First-principles data

AgAlMn2O4 in I-42m
functional: PBEsol
remark: not the ground state
density of states within about 0.4 eV of the Fermi level: 0.350 states/eV per atom
spin polarisation near the Fermi level: 97.36 %
shear modulus (Hill average): 14.75 GPa
Young's modulus (Hill average): 42.61 GPa
elastic constant C11: 148.6 GPa
elastic constant C12: 143.3 GPa

V2W in P-3m1
functional: TPSS
density of states within about 0.4 eV of the Fermi level: 1.168 states/eV per atom

AgAu10Zn in C2/m
functional: BEEF-vdW
density of states within about 0.4 eV of the Fermi level: 0.294 states/eV per atom
energy of mixing from Au5Ag and Au5Zn in the Cmmm structure: -0.201 meV/atom

Pt2S4SeTaTe in Cm
functional: rVV10
density of states within about 0.4 eV of the Fermi level: 0.305 states/eV per atom
shear modulus (Hill average): 25.30 GPa
Young's modulus (Hill average): 63.84 GPa
highest zone-centre vibration of the computed cell: 364.2 cm⁻¹
energy of mixing from TaPt2Se5Te and TaPt2S5Te in the Cm structure: -17.27 meV/atom
Poisson's ratio (Hill average): 0.262

FeIr3 in P4/mmm, +2.4% equibiaxial strain in (110)
functional: TM
density of states within about 0.4 eV of the Fermi level: 1.062 states/eV per atom
largest spin moment on one atom: 2.807 μB
energy relative to the unstrained cell: 31.39 meV/atom
mean in-plane stress, positive in tension: 14.73 GPa

cadmium nitride (Cd3N2) in C2/m, at the lattice parameters of Ca3N2
functional: optPBE-vdW
density of states within about 0.4 eV of the Fermi level: 0.225 states/eV per atom

SrAg2GeSi in Fmm2
functional: HSE12s
density of states within about 0.4 eV of the Fermi level: 0.270 states/eV per atom

Hf2ZrSnSe4S4 in C2/m
functional: r2SCAN+rVV10
density of states within about 0.4 eV of the Fermi level: 0.145 states/eV per atom
highest zone-centre vibration of the computed cell: 306.8 cm⁻¹
energy of mixing from Hf2ZrSnSe8 and Hf2ZrSnS8 in the C2/m structure: 9.924 meV/atom

PbRhY in P4/nmm
functional: SCAN+rVV10
density of states within about 0.4 eV of the Fermi level: 0.626 states/eV per atom

Rh3W in P6_3/mmc
functional: optB86b-vdW
density of states within about 0.4 eV of the Fermi level: 0.723 states/eV per atom

GeIn2STe2 in Fmm2
functional: WC
density of states within about 0.4 eV of the Fermi level: 0.387 states/eV per atom

Ta2PdSi2 in Immm
functional: HSE06
density of states within about 0.4 eV of the Fermi level: 0.229 states/eV per atom

In3Al3P5Sb in P3m1
functional: MS-B86bl
density of states within about 0.4 eV of the Fermi level: 0.073 states/eV per atom

AlCu2Mg8Zn in P422, ε_[001] = -0.5%, uniaxial
functional: PBEsol
density of states within about 0.4 eV of the Fermi level: 0.367 states/eV per atom
energy relative to the unstrained cell: 0.204 meV/atom
uniaxial stress, positive in tension: -0.344 GPa

C4Si2Ta3Ti3 in P3m1
functional: rSCAN
density of states within about 0.4 eV of the Fermi level: 0.349 states/eV per atom

Ta3W6NbNi2 in Immm
functional: HSE06
density of states within about 0.4 eV of the Fermi level: 0.617 states/eV per atom

Al2Rh2Y in Fmmm
functional: PBEsol
density of states within about 0.4 eV of the Fermi level: 0.491 states/eV per atom
highest zone-centre vibration of the computed cell: 394.2 cm⁻¹

ZnWSe4 in C2/c, at 3 GPa
functional: LDA
density of states within about 0.4 eV of the Fermi level: 0.375 states/eV per atom

AlB2-type TiB2 in P6/mmm
functional: MS2
density of states within about 0.4 eV of the Fermi level: 0.142 states/eV per atom

Sr2CaNi3Si6 in C2/m
functional: r2SCAN+rVV10
density of states within about 0.4 eV of the Fermi level: 0.330 states/eV per atom
energy of mixing from SrNiSi2 and CaNiSi2 in the R-3m structure: 4.997 meV/atom

CuGa3In2O6 in C2/m, (001) plane strained biaxially by +3%, remaining dimensions unchanged
functional: PBEsol
density of states within about 0.4 eV of the Fermi level: 0.210 states/eV per atom
energy relative to the unstrained cell: 19.97 meV/atom
mean in-plane stress, positive in tension: 8.200 GPa

Zr3Co4Ge4 in Immm, -2.4% biaxial strain in the (001) plane
functional: HSE06
density of states within about 0.4 eV of the Fermi level: 0.374 states/eV per atom
energy relative to the unstrained cell: 20.92 meV/atom
mean in-plane stress, positive in tension: -9.978 GPa

InLuYZn in I-4m2
functional: HSE06
density of states within about 0.4 eV of the Fermi level: 0.496 states/eV per atom
highest zone-centre vibration of the computed cell: 183.1 cm⁻¹
energy of mixing from Y2ZnIn and Lu2ZnIn in the Fm-3m structure: 0.367 meV/atom

Au2BaLaSn2 in C2/m
functional: BEEF-vdW
density of states within about 0.4 eV of the Fermi level: 0.493 states/eV per atom